Simulation summary

formula  system  functional  quadrupole coupling eQVzz/h of ¹¹⁵In [MHz]  net spin on the atom (in its Voronoi cell) [electrons]
bixbyite diindium trioxide  point defect Ag_In, charge -1, spin 1/2, on the In site with 6 O at a mean 2.19 Å, about C2 symmetry, nucleus: In with 6 O at 2.15 to 2.19 Å, 3.75 Å from the atom with the most spin, mean of 2 alike  DD-PBE0 on HSE06 geometries  164  0.001